Simulation summary

MgSrSi (100) (No. 62), 3.9 Å film; HSE12s (remark: doubtful); E<sub>vac</sub> − E<sub>F</sub> 3.06 eV
Zr<sub>4</sub>GeC<sub>2</sub>As (11-20) (No. 187), 5.0 Å film; HSE03; E<sub>vac</sub> − E<sub>F</sub> 3.46 eV